## monoclinic ZnNiP2S6 in C2
r2SCAN+rVV10 results
largest local moment: 1.42 Bohr magnetons
saturation magnetic polarisation Js: 0.00 T
E(lowest non-FM order) − E(FM): -3 meV per magnetic atom

## rhombohedral NpZrN2 in R-3m
r²SCAN results
largest local moment: 2.98 Bohr magnetons
saturation magnetic polarisation Js: 0.00 T
abs(P(EF)): 0.00 %
E(lowest non-FM order) − E(FM): -24 meV per magnetic atom

## cubic Sc6Ti21C26 in Fm-3m
r²SCAN results
remark: the magnetic order is undecided
largest local moment: 0.03 Bohr magnetons
saturation magnetic polarisation Js: 0.02 T
abs(P(EF)): 3 %

## Mg2MnNi2Cu in Cmcm
r²SCAN results
largest local moment: 3.61 Bohr magnetons
saturation magnetic polarisation Js: 0.59 T
abs(P(EF)): 17 %
E(lowest non-FM order) − E(FM): 59 meV per magnetic atom

## Mn2Fe2GeAs in Pmma
r²SCAN results
largest local moment: 3.77 Bohr magnetons
saturation magnetic polarisation Js: 0.71 T
abs(P(EF)): 19 %
E(lowest non-FM order) − E(FM): -77 meV per magnetic atom

## tetragonal K2Pt in I4/mcm
r²SCAN results
remark: the magnetic order is undecided
largest local moment: 0.07 Bohr magnetons
saturation magnetic polarisation Js: 0.03 T
abs(P(EF)): 20 %

## triclinic Sc17TaMo2TcO36 in P1
r²SCAN results
remark: the magnetic order is undecided
largest local moment: 1.73 Bohr magnetons
saturation magnetic polarisation Js: 0.05 T
E(lowest non-FM order) − E(FM): 0.0 meV per magnetic atom

## triclinic NaSr4GdYAl(BO3)6 in P1
r²SCAN results
remark: the magnetic order is undecided
largest local moment: 6.84 Bohr magnetons